First-principles data

## Bi$_{3}$InS$_{6}$(0001) slab [R3m]
r²SCAN+rVV10 results
specific surface energy: 0.14 J/m^2

## Ca3SnTe4 [R-3m]
r²SCAN+rVV10 results
bulk elastic modulus: 43 GPa

## CdZn$_{2}$S$_{3}$ [Cc]
HSE results
calculated band gap: 2.78 eV

## potassium heptafluoroprotactinate(V) [C2/c], (10-1) slab
r²SCAN results
specific surface energy: 0.26 J/m^2

## MnFe4Ga [P-3m1]
r²SCAN results
net magnetic moment μ: 2.18 μB per atom

## BiAlTeCl$_{4}$ [I-4]
HSE results
calculated E$_{g}$^dir: 2.87 eV
calculated band gap with SOC: 1.40 eV

## BaV$_{3}$O$_{8}$(10-1) slab [P2$_{1}$/m]
r²SCAN results
specific surface energy: 0.46 J/m^2

## RhPdB [Fdd2], (011) surface
r²SCAN results
specific surface energy: 2.01 J/m^2